ωB97X-D3(BJ) run on reactant complex of the gas-phase ligand exchange Rh(C2H4)2(acac) + Al(CH3)3 → Rh(C2H4)2(CH3) + Al(acac)(CH3)2, singlet; acac: acetylacetonate finished: distance between the Rh and O atoms whose bond is broken in the reaction = 2.09 Å, Mayer bond order for the rhodium–oxygen bond that undergoes cleavage in the reaction = 0.54, distance between the Al and C atoms whose bond is broken in the reaction = 1.98 Å, Mayer bond order for the aluminum–carbon bond that undergoes cleavage in the reaction = 1.02, Rh–C separation for the bond created by the reaction = 3.05 Å, bond order (Mayer) of the Rh–C bond formed on going from reactants to products = 0.07
ωB97X-D3(BJ) run on gaseous RhOBr⁺, quartet, cation of: bromooxorhodium (remark: a ground state's spin is unsure) finished: Rh–O distance = 1.658 Å, Rh–Br distance = 2.287 Å, Br–Rh–O angle = 103 deg
PBE0-D3(BJ) run on gaseous Rh(acac)(C2H4)2, acac: acetylacetonato finished: Rh-O internuclear separation (center-ligand) = 2.037 Å, Rh-C internuclear separation (center-ligand) = 2.101 Å, partial charge on the central Rh from IAO population analysis = 0.70 e, Bader charge of the central Rh atom = 0.72 e